Compound & Case & Theory & Remark & Result \\
\hline
a-Al2O3 with a surface OH coverage of 7.2 per nm² & reaction O-H* + SiH3Cl → O-SiH3* + HCl, 10 Pa gas pressure, 1.11 nm² cell & transition-state theory on HSE06-D3(BJ)//r2SCAN+rVV10 & not checked against measurements; one patch of a glass that a learned potential made; other bonds change too; the slab has a lower form & Ea,des of the gaseous product at 250 °C (Arrhenius) 0.18 eV; log10 k_des (k_des in s⁻¹) for the gaseous product at 250 °C 12.4 \\
a shorted capacitor of tetragonal (P4mm) BaTiO3 (001) between TiC(001) electrodes & 17 cation planes thick, ending in BaO, rock-salt TiC strained to fit the film, abrupt single-domain model & PBEsol with a finer k-mesh on r2SCAN+rVV10 geometries & the same calculation in HSE06 missed its lab check; the electrode is strained by up to 8.2%; carriers spilled into the film in r2SCAN+rVV10, so barriers and fields reflect a pinned band edge, not the interface & electron Schottky barrier height with polarization pointing away from the interface -0.12 eV; electron barrier height for polarization directed toward the interface 0.07 eV; hole barrier height for polarization directed away from the interface 1.95 eV; hole barrier height for polarization directed toward the interface 1.77 eV \\
sodium–lead neutral-atom pair in isolation & lowest-energy electronic state found & scalar-relativistic r2SCAN & - & gap from the lowest to the next electron configuration found with the atoms 1.2 Å apart 0.35 eV; gap from the lowest to the next electron configuration found with the atoms 1.3 Å apart 0.44 eV; gap from the lowest to the next electron configuration found with the atoms 1.4 Å apart 0.50 eV; gap from the lowest to the next electron configuration found with the atoms 1.5 Å apart 0.57 eV; gap from the lowest to the next electron configuration found with the atoms 1.6 Å apart 0.67 eV; gap from the lowest to the next electron configuration found with the atoms 1.8 Å apart 0.93 eV \\
Ru(tmm)(CO)3 adsorbed on Ru(0001) precovered with 5.0 O per nm² & 1.59 nm² cell, tmm: trimethylenemethane & optB88-vdW//rev-vdW-DF2 & the same calculation in rev-vdW-DF2 missed its lab check on clean surfaces & energy of adsorption (negative = exothermic) -2.38 eV \\
amorphous SiO2 with a methylated surface, used as a model of SiOCH, having 2.8 Si-CH3 and 1.4 OH per square nanometer & reaction [C7H5O2]* + Ru(EtCp)2 → EtCp* + [C7H5O2]Ru(EtCp) (Ru(EtCp)2 = bis(ethylcyclopentadienyl)ruthenium) at a full inhibitor layer of benzoic acid (bound by PhCOOH + OH* → C7H5O2* + H2O; 0.7 per nm²), 10 Pa gas pressure, 1.45 nm² cell & transition-state theory on rev-vdW-DF2//r2SCAN+rVV10 & not checked against measurements; a higher saddle may lie on the way; from a constrained structure, not a true saddle; one patch of a glass that a learned potential made; the slab may have a lower form; with estimated vibrations & log10 of the first-order rate constant for reaction of the adsorbed species, in s⁻¹, at 250 °C -24.5 \\
perovskite phase of CaZrO3 & (001)-oriented film under -3% biaxial strain, space group P21/m & r2SCAN+rVV10 & not checked against measurements & strain energy E_strain relative to the zero-stress cell 121.6 meV per formula unit; average in-plane normal stress (positive in tension) -10.4 GPa \\
Si(110) covered by a monolayer of hydrogen (one atom bound to each uppermost Si) & SiH4 adsorbed, 1.25 nm² of surface per supercell & transition-state theory on ωB97M-V//r2SCAN+rVV10 & not checked against measurements & log10 of the molecular desorption rate constant in s⁻¹ at 150 °C 12.4; log10 of the molecular desorption rate constant in s⁻¹ at 250 °C 12.6; log10 of the molecular desorption rate constant in s⁻¹ at 350 °C 12.8; log10 of the molecular desorption rate constant in s⁻¹ at 450 °C 12.8 \\
5-layer stack of BN in Ab Bc Ab Ca Ab stacking & atomic planes listed from the bottom, A/B/C for anions and a/b/c for cations & r2SCAN+rVV10 & not checked against measurements & binding energy per interface between layers 21.53 meV/Å^2 \\
zinc blende GaN with La on 16.7% of the cation sites & stress-free, one quasi-random Ga40La8N48 cell & r2SCAN+rVV10 & not checked against measurements & cell length a 4.660 Å \\
surface reaction BCl2_ads → BCl_ads + Cl_ads on Mo(110) with 23.2 × 10¹⁴ cm⁻² of preadsorbed B & slab area 1.12 × 10⁻¹⁴ cm² per cell & r2SCAN+rVV10//rev-vdW-DF2 & the same calculation in rev-vdW-DF2 missed its lab check on clean surfaces' barriers & intrinsic activation energy of the surface step, from the adsorbed reactant 0.26 eV; reverse activation energy relative to the separately adsorbed products 1.11 eV; ΔΔE_TS (covered − clean, each vs. gas phase) 0.90 eV \\
single O atom adsorbed on a free-standing 2H-WSe2 monolayer at +4% biaxial strain & - & HSE06 hybrid DFT & the same atoms are lower as another defect; such sites, shapes and spins missed their lab check & total spin magnetisation (q = +1) 1 μB; shortest O–Se interatomic distance at charge +1 1.75 Å; O height above the top atomic layer in charge state +1 0.12 Å; Bader charge of the O atom in charge state +1 -1.11 e; total spin magnetisation (q = 0) 0.0 μB; shortest O–Se interatomic distance at charge 0 1.64 Å \\
free-standing (001) slab of tetragonal (P42/nmc) Hf0.5Zr0.5O2 with 2 cation layers & orientation referred to a 3.6 Å × 3.6 Å × 5.2 Å cell, cation planes alternately Hf and Zr, 2 surface O per 26 Å² on each face replaced with 2 F apiece & one-shot HSE06 on r2SCAN+rVV10 orbitals and geometries & not checked against measurements; the film left that phase as it relaxed, and what it became depends on the search; the k-mesh can miss a band edge & VBM depth below the mean vacuum level of the two faces 8.85 eV; EA (average of both surfaces) 2.70 eV; theoretical E_gap (counting any surface states) 6.15 eV \\